PBE predicts that Sn2Ta5Ti (P-4m2, No. 115) has a net magnetic moment of 0.00 μB/atom. PBE gives CoNaAsO4 (P2_1, No. 4) a net magnetic moment of 0.00 μB/atom. PBE predicts that Sn3ZnZr5 (P6_3/mcm, No. 193) has a net magnetic moment of 0.00 μB/atom. r2SCAN+rVV10 predicts that BaMg2P2 (P-3m1) has a net magnetic moment of 0.00 μB/atom. r2SCAN+rVV10 gives BiTl2NaF6 (C2/m, No. 12) a net magnetic moment of 0.00 μB/atom. PBE predicts that B2 MgSc has a net magnetic moment of 0.00 μB/atom. PBE predicts that TaRu2Si (I4/mmm, No. 139) has a net magnetic moment of 0.00 μB/atom. PBE gives W3Al (Pm-3n) a net magnetic moment of 0.00 μB/atom. r2SCAN predicts that LiAlO2 (P63/mmc) has a net magnetic moment of 0.00 μB/atom. r2SCAN+U predicts that Ac2MnFeO6 (C2/m) has a net magnetic moment of 0.00 μB/atom. r2SCAN+rVV10 gives Al3O3N (Pm-3m, No. 221) a net magnetic moment of 0.00 μB/atom. r2SCAN predicts that RuCo3Sc2Si4 (P-4m2, No. 115) has a net magnetic moment of 0.00 μB/atom.